1. amorphous SiO2 with 4.1 OH per 100 Å² of surface, reaction O-[C4H12NSi]* + MoCp2H2 → O-MoH(C5H5)2* + [C4H12NSi]H (MoCp2H2 = bis(cyclopentadienyl)dihydridomolybdenum) at a full inhibitor layer of bis(dimethylamino)dimethylsilane (bound by SiMe2(NMe2)2 + H* → SiC4H12N* + C2H7N; 2.1 per nm²), supercell area 1.45 nm², p_gas = 10 Pa: transition-state theory on ωB97M-V//r2SCAN+rVV10 (remark: not checked against measurements; from a constrained structure, not a true saddle; one patch of a glass that a learned potential made; the slab has a lower form; with estimated vibrations) lg(k/s⁻¹) for the reaction starting from the adsorbed state, 250 °C -25.1